When the gas-phase dissociative electron attachment e⁻ + ReO(OMe) → Re(OMe) + O⁻ is calculated with r2SCAN-D4//ωB97X-D3(BJ) (remark: not checked against measurements), the 0 K thermochemical threshold energy is 5.99 eV. When the MoI4 + I⁺ + 2e⁻ channel in the electron ionization of gas-phase MoI5 is calculated with B2GP-PLYP-D3(BJ)//ωB97X-D3(BJ) (remark: not checked against measurements; includes a large, rough spin-orbit shift), the 0 K thermochemical threshold energy is 11.42 eV. We ran B2GP-PLYP-D3(BJ)//ωB97X-D3(BJ) on the gas-phase ion-pair formation e⁻ + MnMe(CO)3 → Mn(CO)3⁺ + CH3⁻ + e⁻ (remark: not checked against measurements; a ground state's spin is unsure) and found that its 0 K thermochemical threshold energy is 9.50 eV. When the gas-phase dissociative ionization e⁻ + Al(NMe3) → Al⁺ + NMe3 + 2 e⁻ is calculated with B2GP-PLYP-D3(BJ)//ωB97X-D3(BJ) (remark: not checked against measurements), the 0 K thermochemical threshold energy is 6.53 eV. When the gas-phase dissociative electron attachment e⁻ + TeMe(NHMe) → TeMe⁻ + NHMe is calculated with PBE0-D3(BJ)//ωB97X-D3(BJ) (remark: not checked against measurements), the 0 K thermochemical threshold energy is 0.26 eV. We ran PBE0-D3(BJ)//ωB97X-D3(BJ) on e + Ni(PF3) → Ni+ + PF3- + e (ion-pair production, gas phase) (remark: not checked against measurements) and found that its 0 K thermochemical threshold energy is 9.13 eV. When the gas-phase dissociative electron attachment e⁻ + LaEtCl2 → LaCl2⁻ + C2H5 is calculated with CCSD(T)//ωB97X-D3(BJ) (remark: not checked against measurements), the 0 K thermochemical threshold energy is 1.28 eV. We ran ωB97M-V//ωB97X-D3(BJ) on the gas-phase ion-pair formation e⁻ + c-C3F6O → C2F3O⁺ (SMILES F[C]1OC1(F)F) (rearranged) + CF3⁻ + e⁻ (parent molecule: hexafluoropropylene oxide) (remark: not checked against measurements) and found that its 0 K thermochemical threshold energy is 10.24 eV. When the gas-phase dissociative ionization e⁻ + FeCp(NH2) → FeCp + NH2⁺ + 2 e⁻ is calculated with B2GP-PLYP-D3(BJ)//ωB97X-D3(BJ) (remark: not checked against measurements; a ground state's spin is unsure), the 0 K thermochemical threshold energy is 14.67 eV. We ran ωB97M-V//ωB97X-D3(BJ) on the gas-phase dissociative electron attachment e⁻ + Fe(dmbd) → Fe⁻ + dmbd (dmbd: 2,3-dimethylbutadiene) (remark: not checked against measurements) and found that its 0 K thermochemical threshold energy is 0.55 eV. When the gas-phase dissociative electron attachment e⁻ + SiH2Me2 → SiH2Me⁻ + CH3 is calculated with B2GP-PLYP-D3(BJ)//ωB97X-D3(BJ) (remark: not checked against measurements), the 0 K thermochemical threshold energy is 2.76 eV. We ran PBE0-D3(BJ)//ωB97X-D3(BJ) on the gas-phase dissociative ionization e⁻ + AlH2(vinyl) → AlH2⁺ + C2H3 + 2 e⁻ (remark: not checked against measurements) and found that its 0 K thermochemical threshold energy is 10.93 eV.